Simulation summary

amorphous WO3 with 4.1 OH per nm² (a model of tungsten's native oxide), carrying the product of O-H* + Mo(MeCp)(CO)2(NO) → O-Mo(CO)2(NO)* + MeCpH, reaction Mo(CO)2(NO)* + H2 → MoH(CO)2(NO)* + H* (with that H on an atom that held the fragment), 1.46 nm² slab cell, gas phase at 10 Pa by transition-state theory on HSE06-D3(BJ)//r2SCAN+rVV10 (remark: not checked against measurements; a lower path may exist; includes a rearrangement of the surface; one patch of a glass that a learned potential made; the path was followed in a higher electronic state; the precursor's own reaction is doubtful; the product can fall back, so it assumes a further step that takes 1 s; with estimated vibrations) → log10 of the net rate per site in s⁻¹, ignoring competing reactions (150 °C) -20.1, log10 of the net rate per site in s⁻¹, ignoring competing reactions (250 °C) -18.0, log10 of the net rate per site in s⁻¹, ignoring competing reactions (350 °C) -16.5, log10 of the net rate per site in s⁻¹, ignoring competing reactions (450 °C) -15.5
MoF₆-reacted amorphous MoO₃ (4.1 OH/nm², molybdenum native-oxide model), i.e. after O-H* + MoF₆ → O-MoF₅* + HF, reaction MoF5* + H2 → MoHF4* + HF, 1.46 nm² slab cell, gas phase at 10 Pa by transition-state theory on r2SCAN+rVV10 (remark: not checked against measurements; from a constrained structure, not a true saddle; one patch of a glass that a learned potential made; the precursor's own reaction is doubtful; with estimated vibrations) → log10 of the net rate per site in s⁻¹, ignoring competing reactions (150 °C) -13.2, log10 of the net rate per site in s⁻¹, ignoring competing reactions (250 °C) -10.0, log10 of the net rate per site in s⁻¹, ignoring competing reactions (350 °C) -7.7, log10 of the net rate per site in s⁻¹, ignoring competing reactions (450 °C) -6.1
bare Ru(0001), reaction [C4H9Si]H* + Hf(NMe2)4 → [C4H9Si]Hf(NMe2)3* + HNMe2 (Hf(NMe2)4 = tetrakis(dimethylamido)hafnium) at a full inhibitor layer of butylsilane (bound by SiH3(nBu) → SiC4H10* + H2; 6.3 per nm²), less one molecule per cell,, 1.57 nm² cell, gas at 10 Pa by transition-state theory on rev-vdW-DF2//r2SCAN+rVV10 (remark: not checked against measurements; from a constrained structure, not a true saddle; the final products' energy is unknown; the reference layer relaxed to a lower form; with estimated vibrations) → log10 of the net rate per site in s⁻¹, ignoring competing reactions (150 °C) -97.7, log10 of the net rate per site in s⁻¹, ignoring competing reactions (250 °C) -80.3, log10 of the net rate per site in s⁻¹, ignoring competing reactions (350 °C) -68.4
amorphous HfO2 with 6.7 OH per nm², reaction Hf(NMe2)4 → HfC8H24N4(H)* (in which the surface's O-H bond parts, with what it took from the surface in brackets; Hf(NMe2)4 = tetrakis(dimethylamido)hafnium) at a full inhibitor layer of p-toluidine (bound by toluidine + OH* → C7H8N* + H2O; 4.2 per nm²), less one molecule per cell,, 1.19 nm² cell, gas at 10 Pa by transition-state theory on optB88-vdW//r2SCAN+rVV10 (remark: not checked against measurements; one patch of a glass that a learned potential made; the product can fall back, so it assumes a further step that takes 1 s; with estimated vibrations) → log10 of the net rate per site in s⁻¹, ignoring competing reactions (150 °C) -8.7, log10 of the net rate per site in s⁻¹, ignoring competing reactions (250 °C) -11.0, log10 of the net rate per site in s⁻¹, ignoring competing reactions (350 °C) -12.6
amorphous SiO2 with 4.1 OH per nm², reaction O-[C3H9Si]* + Al(iBu)3 → O-Al(iBu)2* + [C3H9Si]iBu (Al(iBu)3 = triisobutylaluminium) at a full inhibitor layer of (dimethylamino)trimethylsilane (bound by SiMe3(NMe2) + H* → SiC3H9* + C2H7N; 2.8 per nm²), less one molecule per cell,, 1.45 nm² cell, gas at 10 Pa by transition-state theory on HSE06-D3(BJ)//r2SCAN+rVV10 (remark: not checked against measurements; includes a rearrangement of the surface; one patch of a glass that a learned potential made; the slab has a lower form; with estimated vibrations) → log10 of the net rate per site in s⁻¹, ignoring competing reactions (150 °C) -22.3, log10 of the net rate per site in s⁻¹, ignoring competing reactions (250 °C) -18.8, log10 of the net rate per site in s⁻¹, ignoring competing reactions (350 °C) -16.4
bare W(110), reaction [C4H9S]* + Ta(NtBu)(NMe2)3 → NMe2* + [C4H9S]Ta(NtBu)(NMe2)2 (Ta(NtBu)(NMe2)3 = (tert-butylimido)tris(dimethylamido)tantalum) at a full inhibitor layer of butanethiol (bound by BuSH → C4H9S* + ½ H2; 6.1 per nm²), 1.48 nm² cell, gas at 10 Pa by transition-state theory on rev-vdW-DF2//r2SCAN+rVV10 (remark: not checked against measurements; an inhibitor lifts off the surface, over an unknown barrier; from a constrained structure, not a true saddle; the final products' energy is unknown; with estimated vibrations) → log10 of the net rate per site in s⁻¹, ignoring competing reactions (150 °C) -115.5, log10 of the net rate per site in s⁻¹, ignoring competing reactions (250 °C) -94.7, log10 of the net rate per site in s⁻¹, ignoring competing reactions (350 °C) -80.6
bare Cu(111), reaction [C4H11O3Si]* + HfCp(NMe2)3 → NMe2* + [C4H11O3Si]Hf(C5H5)(NMe2)2* (HfCp(NMe2)3 = (cyclopentadienyl)tris(dimethylamido)hafnium) at a full inhibitor layer of butyltrihydroxysilane (bound by Si(nBu)(OH)3 → SiC4H11O3* + ½ H2; 5.4 per nm²), 1.48 nm² cell, gas at 10 Pa by transition-state theory on r2SCAN+rVV10 (remark: not checked against measurements; a surface atom is drawn up, over an unknown barrier; an inhibitor lifts off the surface, over an unknown barrier; from a constrained structure, not a true saddle; the final products' energy is unknown; the reference layer relaxed to a lower form; with estimated vibrations) → log10 of the net rate per site in s⁻¹, ignoring competing reactions (150 °C) -48.3, log10 of the net rate per site in s⁻¹, ignoring competing reactions (250 °C) -39.6, log10 of the net rate per site in s⁻¹, ignoring competing reactions (350 °C) -33.6
wurtzite CoO(0001) with 5.7 bridging OH per nm² (a model of cobalt's native oxide), reaction O-H* + MoO2Cl2 → O-MoO2Cl* + HCl at a full inhibitor layer of butylphosphonic acid (bound by BuPO3H2 → PC4H10O3* + H*; 2.8 per nm²), less one molecule per cell,, 1.40 nm² cell, gas at 10 Pa by transition-state theory on HSE06-D3(BJ)//r2SCAN+rVV10 (remark: not checked against measurements; with estimated vibrations) → log10 of the net rate per site in s⁻¹, ignoring competing reactions (250 °C) 4.2, log10 of the net rate per site in s⁻¹, ignoring competing reactions (400 °C) 4.2, log10 of the net rate per site in s⁻¹, ignoring competing reactions (550 °C) 4.1
amorphous Si₃N₄ film surface with NH₂ and NH site densities of 4.3 and 4.3 nm⁻², respectively, reaction [C6H12BO2]* + Ru(tmm)(CO)3 → [C6H12BO2]Ru(tmm)(CO)2* + CO (Ru(tmm)(CO)3 = tricarbonyl(trimethylenemethane)ruthenium) at a full inhibitor layer of pinacolborane (bound by HBpin + H* → BC6H12O2* + H2; 1.7 per nm²), less one molecule per cell,, 1.16 nm² slab cell, gas phase at 10 Pa by transition-state theory on rev-vdW-DF2//r2SCAN+rVV10 (remark: not checked against measurements; its edge-sharing tetrahedra may be unusually reactive; one patch of a glass that a learned potential made; the slab has a lower form; with estimated vibrations) → log10 of the net rate per site in s⁻¹, ignoring competing reactions (150 °C) -17.6, log10 of the net rate per site in s⁻¹, ignoring competing reactions (250 °C) -14.2, log10 of the net rate per site in s⁻¹, ignoring competing reactions (350 °C) -11.9
bare TiN(100), reaction [C4H9S]* + Ru(EtCp)(NC4H4) → EtCp* + [C4H9S]Ru(NC4H4) (Ru(EtCp)(NC4H4) = (ethylcyclopentadienyl)(pyrrolyl)ruthenium) at a full inhibitor layer of butanethiol (bound by BuSH → C4H9S* + ½ H2; 5.6 per nm²), less one molecule per cell,, 1.78 nm² cell, gas at 10 Pa by transition-state theory on rev-vdW-DF2//r2SCAN+rVV10 (remark: not checked against measurements; from a constrained structure, not a true saddle; its electronic state is in doubt; the final products' energy is unknown; the reference layer relaxed to a lower form; with estimated vibrations) → log10 of the net rate per site in s⁻¹, ignoring competing reactions (150 °C) -50.9, log10 of the net rate per site in s⁻¹, ignoring competing reactions (250 °C) -41.4, log10 of the net rate per site in s⁻¹, ignoring competing reactions (350 °C) -34.9
amorphous Ta₂O₅ with 4.7 OH per nm² after the reaction O-H* + Ru(EtCp)(dmpd) → O-Ru(EtCp)* + Hdmpd, reaction Ru(EtCp)* + H2 → RuH(EtCp)* + H* (with that H on an atom that held the fragment), 1.27 nm² slab cell, gas phase at 10 Pa by transition-state theory on rev-vdW-DF2//r2SCAN+rVV10 (remark: not checked against measurements; a bond of the adsorbed molecule is much longer than in the gas; one patch of a glass that a learned potential made; the precursor's own reaction is doubtful; the product can fall back, so it assumes a further step that takes 1 s; the slab has a lower form) → log10 of the net rate per site in s⁻¹, ignoring competing reactions (150 °C) -14.2, log10 of the net rate per site in s⁻¹, ignoring competing reactions (250 °C) -13.5, log10 of the net rate per site in s⁻¹, ignoring competing reactions (350 °C) -13.1, log10 of the net rate per site in s⁻¹, ignoring competing reactions (450 °C) -12.7
bare Mo(110), reaction C6H13S* → C6H13* + S* at a full inhibitor layer of hexanethiol (bound by HexSH → C6H13S* + ½ H2; 5.9 per nm²), 1.54 nm² cell by transition-state theory on r2SCAN+rVV10 (remark: this method missed its lab check on layers' densities and losses; the loss may only thin the layer; the product can fall back, so it assumes a further step that takes 1 s; the products may lie far above their lowest places; with estimated vibrations) → log10 of the net rate per site in s⁻¹, ignoring competing reactions (150 °C) -1.9, log10 of the net rate per site in s⁻¹, ignoring competing reactions (250 °C) -1.5, log10 of the net rate per site in s⁻¹, ignoring competing reactions (350 °C) -1.3, log10 of the net rate per site in s⁻¹, ignoring competing reactions (450 °C) -1.1
disordered RuO₂ on Ru(0001) with an OH density of 3.8 nm⁻² (ruthenium native-oxide model), reaction C2H3O2* + H2 → AcOH + H* at a full inhibitor layer of acetic acid (bound by AcOH + OH* → C2H3O2* + H2O; 3.8 per nm²), 1.57 nm² slab cell, gas phase at 10 Pa by transition-state theory on optB88-vdW//r2SCAN+rVV10 (remark: r2SCAN+rVV10 missed its lab check on layers' densities and losses; its electronic state is in doubt; one patch of a glass that a learned potential made; the loss may only thin the layer) → log10 of the net rate per site in s⁻¹, ignoring competing reactions (150 °C) -8.9, log10 of the net rate per site in s⁻¹, ignoring competing reactions (250 °C) -5.8, log10 of the net rate per site in s⁻¹, ignoring competing reactions (350 °C) -4.0, log10 of the net rate per site in s⁻¹, ignoring competing reactions (450 °C) -3.0
hydroxylated rutile SnO2(110), with 4.7 terminal OH and 4.7 bridging OH per nm², reaction O-H* + MoO2Cl2 → O-MoO2Cl* + HCl at a full inhibitor layer of (dimethylamino)trimethylsilane (bound by SiMe3(NMe2) + H* → SiC3H9* + C2H7N; 2.3 per nm²), less one molecule per cell,, 1.29 nm² cell, gas at 10 Pa by transition-state theory on rev-vdW-DF2//r2SCAN+rVV10 (remark: not checked against measurements; sensitive to the slab's thickness; with estimated vibrations) → log10 of the net rate per site in s⁻¹, ignoring competing reactions (250 °C) -0.8, log10 of the net rate per site in s⁻¹, ignoring competing reactions (400 °C) -0.7, log10 of the net rate per site in s⁻¹, ignoring competing reactions (550 °C) -0.6